Calculated properties

r²SCAN on r²SCAN+rVV10 geometries gives a C atom (in C11H13Hf; bonded to H, 2 C and Hf; one of 9 alike) of reacted HfCp2Me2 (split into C11H13Hf (on Mo) and CH3 (on Mo)) on bare Mo(110) slab (coverage = 0.89/nm2) (remark: other products may be lower) a ground-state Bader charge of C of -0.25 e, a q_Bader(C) with the core hole (hole charge included) of -1.30 e, an adsorbate Bader electron gain in the core-hole state (overstates charge transfer) of 0.73 and a range of initial-state C 1s core-level shifts among like atoms (max − min) of 0.23 eV.

r²SCAN on r²SCAN+rVV10 geometries gives a proton bound to O at the 180° domain wall on (100) in tetragonal BaTiO3 (biaxially clamped to SrTiO3 along a and b, defect charge state +1, located at (0.5, 0.5, 0) of the paraelectric parent cell, periodic wall area 65 Å² per defect, wall moved without bending) (remark: not checked against measurements) an energy barrier for moving the defect-free domain wall over the same wall area of 0.312 eV.

r2SCAN gives a substitutional chlorine impurity (Cl_O) in low-density (5.24 g cm⁻³) amorphous InGaZnO4 (O site originally coordinated by two Ga at 1.84 and 1.84 Å and one Zn at 2.04 Å) (remark: a learned potential made the glass; not checked against measurements; one site in one model; in a larger cell the conduction band may take its electrons) a (+/−) thermodynamic transition level below the conduction band edge of -0.90 eV.

r²SCAN+rVV10 gives an unsupported (001) nanosheet comprising 6 cationic layers of m-ZrO2 (P21/c) (HCl uptake: 1 per 27 Å² per face) (remark: not checked against measurements; sensitive to the arrangement of H) a bulk-referenced out-of-plane strain between cation planes 1 and 2 (labeled from the higher-vacuum-level side) of -1.5 %, a bulk-referenced out-of-plane strain between cation planes 2 and 3 (labeled from the higher-vacuum-level side) of -0.3 %, a bulk-referenced out-of-plane strain between cation planes 3 and 4 (labeled from the higher-vacuum-level side) of -0.5 %, a bulk-referenced out-of-plane strain between cation planes 4 and 5 (labeled from the higher-vacuum-level side) of -0.4 % and a bulk-referenced out-of-plane strain between cation planes 5 and 6 (labeled from the higher-vacuum-level side) of -1.5 %.

r²SCAN+rVV10 predicts that wurtzite Al0.67Sc0.33N alloyed with Mg and Ti at 2.08% and 2.08% of the cation sites, respectively (σ = 0, single SQS configuration, Al30Sc16TiMgN48) (remark: not checked against measurements) has an a lattice parameter of 3.274 Å and a unit-cell parameter c of 4.987 Å.

r²SCAN+rVV10 gives wz-Al0.75Sc0.25N with a cation-site B concentration of 12.5% (σ = 0, single SQS configuration, Al30Sc12B6N48) a mean Z* of Al normal to the c axis of 2.63 e, an average Born effective charge of Al along the c axis of 2.77 e, a mean Z* of B normal to the c axis of 2.24 e, an average Born effective charge of B along the c axis of 2.65 e, a mean Z* of Sc normal to the c axis of 3.14 e and an average Born effective charge of Sc along the c axis of 3.37 e.

PBEsol gives a single Ru adatom on Ru(0001) with a 3:1 Ru:In mixed surface layer (remark: not checked against measurements; the added element's arrangement is assumed) a hopping barrier along the easiest diffusion direction of 1.445 eV.

rev-vdW-DF2 gives *CCCCC → *CCC + *C2 on the Al-terminated (110) facet of Al3Ta a C–C separation in the transition state of the bond undergoing scission of 2.12 Å, an imaginary frequency of the transition state (magnitude, rigid slab) of 394 cm-1 and a ΔE_ZPE‡ for the forward reaction of -0.02 eV.

harmonic transition-state theory on optB88-vdW//rev-vdW-DF2 gives the reaction NO* → N* + O* on Si-terminated ZrSi2(021) (axes c < a < b) (remark: the same calculation in rev-vdW-DF2 missed its lab check on barriers; the surface itself rearranges; no saddle was found on the path) a log10 of the forward rate constant in s⁻¹ at 200 °C of 10.7, a log10 of the forward rate constant in s⁻¹ at 300 °C of 11.2 and a log10 of the forward rate constant in s⁻¹ at 400 °C of 11.5.

HSE06 ΔSCF on r²SCAN+rVV10 geometries gives a C atom (in C3H8HfN; bonded to 2 H, N and C) of the adsorbed product of the step O-H* + (O)2Hf(NEtMe)2* → (O)3Hf(NEtMe)* + HNEtMe (earlier: Hf(NEtMe)4 binds at O-H and loses NEtMe as HNEtMe, then the grafted group loses NEtMe as HNEtMe to another O-H) on hydroxylated monoclinic HfO2 (-111) facet with 2.3 terminal OH and 2.3 μ-OH groups per nm² (coverage = 0.76/nm2) (remark: not checked against measurements; the product may have lower forms) a C 1s binding energy shift relative to C bonded to 2 H, N and C in gas-phase Hf(NEtMe)4 of 0.04 eV.

r²SCAN+rVV10 predicts that atomic H on Br/Si(100)-(2×1) with a single Br bonded to every dimer atom (adsorbate loading of 0.85 per nm²) (remark: a bond of the surface opens) has a min. d(H–Si), adsorbate H to surface Si of 1.48 Å.

ωB97M-V//ωB97X-D3(BJ) gives Br-atom loss on electron ionization of gaseous NCl2Br (products: NCl2⁺ + Br + 2 e⁻) (remark: not checked against measurements) a thermochemical threshold at 0 K of 10.96 eV.

PBEsol gives Ta [Im-3m] a unit-cell parameter a of 3.281 Å. As measured, it has a = 3.3 Å (bcc, bulk).

transition-state theory on HSE06-D3(BJ)//r²SCAN+rVV10 predicts that the reaction O-H* + RuCpEt(CO)2 → O-RuEt(CO)2* + CpH (RuCpEt(CO)2 = dicarbonyl(cyclopentadienyl)(ethyl)ruthenium) at a full inhibitor layer of (dimethylamino)trimethylsilane (bound by SiMe3(NMe2) + H* → SiC3H9* + C2H7N; 2.8 per nm²), less one molecule per cell, on a-SiO2 (4.1 OH/nm²) (1.45 nm² supercell, gas pressure 10 Pa) (remark: not checked against measurements; one patch of a glass that a learned potential made; the slab has a lower form; with estimated vibrations) has a log10(r_net / s⁻¹) per site at 150 °C, competing reactions neglected of -16.4, a log10(r_net / s⁻¹) per site at 250 °C, competing reactions neglected of -13.0 and a log10(r_net / s⁻¹) per site at 350 °C, competing reactions neglected of -10.9.

r2SCAN gives Gd substituting for Nb (GdNb) in B-Nb2O5 a gadolinium Bader net charge at a total defect charge of 0 of 2.24 e and a gadolinium Bader net charge at a total defect charge of -2 of 2.24 e.

transition-state theory on rev-vdW-DF2//r²SCAN+rVV10 predicts that the reaction N-H* + Hf(NMe2)4 → N-Hf(NMe2)3* + HNMe2 (Hf(NMe2)4 = tetrakis(dimethylamido)hafnium) at a full inhibitor layer of acetic acid (bound by AcOH + NH2* → C2H3O2* + NH3; 4.3 per nm²), less one molecule per cell, on a-Si3N4 with an areal density of 4.3 per nm² for NH2 and 4.3 per nm² for NH (1.16 nm² supercell, gas pressure 10 Pa) (remark: not checked against measurements; its edge-sharing tetrahedra may be unusually reactive; one patch of a glass that a learned potential made; the slab has a lower form; with estimated vibrations) has an Arrhenius activation energy of the surface reaction starting from the adsorbed state at 250 °C of 1.29 eV, a log10 of the first-order rate constant for reaction of the adsorbed species, in s⁻¹, at 250 °C of 0.7, a log10 of the reverse rate constant in s⁻¹ at 250 °C of 6.1 and a decadic logarithm of the reaction probability per incident molecule at 250 °C of -12.5.

PBE0-D3(BJ)//ωB97X-D3(BJ) gives the V(NH2)⁻ + NH2 channel of dissociative attachment to V(NH2)2 in the gas phase (remark: not checked against measurements) a thermochemical threshold at 0 K of 3.15 eV.

r²SCAN-D4//ωB97X-D3(BJ) predicts that the gas-phase dissociative ionization e⁻ + CoCp(C2H4)2 → Co(C2H4)2 + Cp⁺ + 2 e⁻ (remark: not checked against measurements; the double hybrid and the other functionals disagree) has a thermochemical threshold at 0 K of 11.16 eV.

HISS + one-dimensional multiphonon theory with HSE06 coupling gives Ru substituting for Ga (RuGa) in hexagonal GaN (overall spin moment 0 μB when the defect charge is +1, 1 μB when it is 0) (remark: from an extrapolated curve; other routes probably dominate; such values missed their lab check badly, and real capture can be far faster) an electron capture cross-section σ_n at 300 K via direct multiphonon emission, defect charge q = +1 before capture of 1.2e-17 cm².

harmonic transition-state theory on rev-vdW-DF2 gives the formation of C* and N* from CN* on the Rh(111) facet with N preadsorbed at an areal density of 6.0 nm⁻² (slab cell with a surface area of 1.01 nm²) (remark: this method missed its lab check on clean surfaces' barriers; the layer has a lower arrangement that the search missed) a log10 of the forward rate constant in s⁻¹ at 200 °C of -11.6, a log10 of the forward rate constant in s⁻¹ at 300 °C of -7.5 and a log10 of the forward rate constant in s⁻¹ at 400 °C of -4.6.

HSE06 predicts that an As_2O≡Ga• centre near the interface of Al2O3 on Ga-terminated GaAs(001) (0.8 Å into the GaAs from interface 1, the upper cation-terminated (001) face of GaAs against Al2O3, total charge -1, reaction: Ga-H + H in a bond of the channel → bare Ga + H2) (remark: one path at one site in one model; the H2 is bound to the site; an end point may not be fully relaxed; the path dips below its start; not checked against measurements) has an energy of the initial state relative to the neutral dangling bond alone, H2 in the gas and an electron at the conduction edge of GaAs of -0.50 eV.

PBE0-D3(BJ)/SMD//B3LYP-D4 with no outer waters gives the aqueous conversion of [Zr(C2H3O2)(OH)3(H2O)2] (distorted octahedral, singlet, ligand bound by 1 carboxyl O) to [Zr(C2H3O2)(OH)3(H2O)] (octahedral, singlet, ligand bound by 2 carboxyl O) (balanced by liquid water; ligand, in any protonation state: acetate) (remark: not checked against measurements) a change in standard Gibbs free energy at 25 °C of 4.0 kJ mol⁻¹.

LDA gives zinc blende Al0.83Sc0.17N with Y on 8.33% of the cation sites (stress-free, one quasi-random Al36Sc8Y4N48 cell) (remark: not checked against measurements) an a lattice parameter of 4.487 Å.

BEEF-vdW on rev-vdW-DF2 geometries predicts that an ordered monolayer of the amine C18H39N (R-NH2 → RNH2*, R = octadecyl) on adsorbate-free Co(0001) surface (remark: this kind of calculation missed its lab check) has an optimal packing density among 3.81, 4.76 and 5.44 (lowest energy per molecule) of 4.76 molecules/nm².

r2SCAN predicts that Al_i in amorphous W2C (relaxed from the largest voids, site-averaged) (remark: a learned potential made the glass) has a net Bader charge on Al at the saddle point of the lowest-barrier jump of 2.07 e, a V_B(Al) at the TS of the lowest-E_a hop of 5.2 Å³, an Al magnetic moment at the saddle point of the easiest hop of 0.0 μB and a d_min(Al–X), X = any atom, at the lowest-energy-barrier saddle point of 1.98 Å.

PBE0-D3(BJ) predicts that the gas-phase reaction Ga(tBu)3 → Ga(tBu)2 + tBu (remark: not checked against measurements) has a bond dissociation enthalpy, ΔH_298 of 230.9 kJ mol⁻¹ and a ΔS of reaction at T = 298 K and p = 1 bar of 222 J/(mol K).

scalar-relativistic r²SCAN gives an isolated pair of neutral Mn and Se atoms (lowest electronic state found, spin-unrestricted) a ⟨S^2⟩ at 2 Å separation of 8.85.

optB88-vdW//rev-vdW-DF2 gives the reaction Ir(MeCp)(chd)* → Ir(cyclo[CH2CHCHCHCHCH])(MeCp)* + H* on Ir(111) precovered with 1.2 (MeCp) per nm² (1.61 nm² cell, chd: 1,3-cyclohexadiene) (remark: the same calculation in rev-vdW-DF2 missed its lab check on clean surfaces' barriers; any barrier to entering the layer is left out) a transition-state level on the energy profile, with the gas-phase reactant as zero of -0.48 eV.

r²SCAN on HSE06 geometries predicts that a Ti vacancy defect (VTi) in tetragonal SrTiO3 (charge -3, spin 1/2, about C1 symmetry, nucleus: Sr with 12 O at 2.60 to 3.05 Å, 3.05 Å from the atom with the most spin, mean of 2 alike) (remark: this charge is never the stable one; some of the distortion may be the host's own) has an electric quadrupole coupling constant of strontium-87 of 18.7 MHz and a spin density integrated over the atom's Voronoi cell of 0.000 electrons.

optB88-vdW//rev-vdW-DF2 predicts that the reaction MoOCl2* → MoOCl* + Cl* on Mo/Si-terminated tetragonal MoSi2(110) (remark: the same calculation in rev-vdW-DF2 missed its lab check; the saddle has no imaginary mode on a rigid slab) has a transition-state energy relative to the adsorbed reactant of 0.19 eV.

RPBE predicts that CsCl-type RuSi has a unit-cell parameter a of 2.9496 Å. When it is measured, a = 2.909 Å (CsCl type).

ωB97X-D3(BJ) predicts that the gas-phase addition of HCl to WO2Cl2 to form WO(OH)Cl3 has a ΔS‡ (298 K, 1 bar, singlet path, vs. separated reactants) of -145.3 J/(mol K) and a ZPE contribution to ΔH‡ relative to the separated reactants on the singlet surface of 0.1 kJ mol⁻¹.